DFT results

| compound | symmetry | theory | result |
|---|---|---|---|
| orthorhombic BaRhAl₂ | No. 63 | DFT (r2SCAN) | Ba 5p orbital occupancy per atom 5.9; barycentre of the filled part of the Ba 5p band referenced to the Fermi energy -13.81 eV; Rh 4d orbital occupancy per atom 8.6; barycentre of the filled part of the Rh 4d band referenced to the Fermi energy -2.55 eV; Al 3p orbital occupancy per atom 2.4; barycentre of the filled part of the Al 3p band referenced to the Fermi energy -2.67 eV |
| C14 Laves phase ErOs₂ | - | DFT (r2SCAN) | Er 5d orbital occupancy per atom 2.2; barycentre of the filled part of the Er 5d band referenced to the Fermi energy -2.78 eV; Os 5d orbital occupancy per atom 6.9; barycentre of the filled part of the Os 5d band referenced to the Fermi energy -3.09 eV |